r2SCAN gives tetragonal Lu₂Ni₄SiP₃ [P4mm] a theoretical band gap of 0.00 eV.
r2SCAN predicts that tetragonal NaCuF₄ [I4/mcm] has a theoretical band gap of 1.81 eV.
r2SCAN gives NaBi2InO6 [R3] a theoretical band gap of 1.29 eV.
r2SCAN predicts that rhombohedral Li₂Ga₃SbO₈ [R3̄m] has a theoretical band gap of 3.67 eV.
r2SCAN predicts that tetragonal Y₂RhIn₈ [P4/mmm] has a theoretical band gap of 0.00 eV.
an optimally tuned hybrid predicts that rhombohedral LiScS₂ [R3̄m] has a theoretical band gap of 2.97 eV.
HSE06 predicts that LiAl(CN2)2 [C2/m] has a theoretical band gap of 4.75 eV.
HSE06 predicts that LiCa4B3N6 [Im-3m] has a theoretical band gap of 3.34 eV.
HSE06 predicts that cubic double perovskite Cs₂KInCl₆ has a theoretical band gap of 5.18 eV.
HSE06 gives Li3BiZn2O6 [C2/m] a theoretical band gap of 3.11 eV.
r2SCAN gives Mg2VN3 [Cmc21] a theoretical band gap of 2.20 eV.
DD-r²SCANH with spin-orbit coupling gives rhombohedral PbI₂ [R3m] a theoretical band gap of 2.74 eV. As measured, PbI2 (P-3m1) has a band gap of 2.3 eV.
HSE06 gives tetragonal K₂HfCl₆ [I4/m] a theoretical band gap of 5.55 eV.
HSE06 predicts that orthorhombic SrTiO₃ [Ima2] has a theoretical band gap of 3.48 eV. In the lab, SrTiO3 (cubic perovskite, Pm-3m) shows a band gap of 3.3 eV (indirect, approximate).
HSE06 predicts that AgMgAuO4 [Imma] has a theoretical band gap of 2.05 eV.
HSE06 gives orthorhombic LiSr₂PdH₅ [Pmmm] a theoretical band gap of 0.00 eV.